DFT results

Compound & Space group & Method & V/N [A^3/atom] \\
\hline
tetragonal GaMn$_4$Ti$_5$ & P4/mmm & DFT (r2SCAN) & 14.0 \\